DFT results

compound & space group & system & method & remark & result \\
\hline
IrSi$_2$Ti(100) & Pmn2$_1$ & film thickness 3.9 Å & GGA-PBE & - & DOS within ~0.2 eV of E$_F$ 0.973 states/eV per atom \\
ordered Si$_{2.25}$Ge$_{0.75}$N$_4$ & P1 & - & r2SCAN+D3(BJ) & doubtful: it includes the strain energy of another functional's geometry & E$_f$ -1.00 eV per atom \\
Al$_3$GaIn$_2$P$_6$ & P31m & - & GGA-PBE & - & E$_f$ -0.44 eV per atom \\
VPtS4 & P-3m1 & - & r2SCAN+rVV10 & - & length of lattice vector a 3.435 Å; unit-cell parameter c 10.84 Å \\
ordered CdS$_{0.25}$Se$_{0.25}$Te$_{0.5}$ & Cm & - & MACE-MPA-0+D3(BJ) (machine-learned potential) & without LO-TO splitting & highest-frequency Γ mode without LO–TO splitting 250 1/cm \\
MgCdZn2O4 & Amm2 & - & LDA & - & electron band mass 0.18 mₑ \\
Al$_5$N$_6$Sc & R3 & point defect Pb$_{\mathrm{Sc}}$, 1/4 substitution & LDA & - & total spin magnetic moment of the cell 0.924 μB; highest spin magnetic moment among all atomic sites 0.156 μB \\
N$_3$Sc$_2$Y & Immm & - & GGA-PBEsol & - & computed band gap 0.00 eV \\